Fm-3m Al(111)/P-31m CdAs2O6(10-12) interface by r²SCAN+rVV10 (remark: this method failed a lab check: work of separation) -> work of separation (WoS) 2.46 J/m^2
monolayer phosphorene on CuZn(110) by r²SCAN+rVV10 -> work per unit area to rigidly separate the interface 1.01 J/m^2, interfacial spacing 2.50 angstrom, WF of the contact 4.70 eV, vacuum level change (sheet-covered minus bare surface) 0.000716 eV
CdBr2 on BiTeBr by HSE06 with r²SCAN's spin-orbit shift -> calculated E_g(bottom layer) 1.41 eV, calculated E_g(top layer) 4.38 eV
Fm-3m Au(111)/Pca2_1 HfO2(110) contact, fit 3 by r²SCAN+rVV10 with HSE06 band edges (remark: this method failed a lab check: a barrier's change between two metals on one substrate) -> E_c − E_F at the interface 3.04 eV, E_F − E_v at the interface 3.00 eV; vs measured: Au on HfO2: Schottky barrier for electrons 3.7 eV (film, internal photoemission)
P6/mmm TiB2(0001)/P6_3mc CdS(0001)A interface, fit 3 by r²SCAN+rVV10 (remark: this method failed a lab check: work of separation) -> work of separation (WoS) 3.45 J/m^2
Fddd Sc2S3(001)/Pnma Sb2S3(101) interface by r²SCAN+rVV10 -> work of separation (WoS) 0.595 J/m^2, shortest film–substrate distance 2.45 angstrom, interfacial dipole -0.251 eV
Fm-3m KF(100)/Fm-3m BaSe(100) interface by r²SCAN+rVV10 -> work of separation (WoS) 0.325 J/m^2, shortest film–substrate distance 2.81 angstrom, interfacial dipole -1.33 eV
Pm-3m Pd3Sn(100)/I4/mmm Ca4Sb2O(001) contact by r²SCAN+rVV10 with HSE06 band edges (remark: this method failed a lab check: a barrier's change between two metals on one substrate) -> E_c − E_F at the interface 0.626 eV, E_F − E_v at the interface 0.739 eV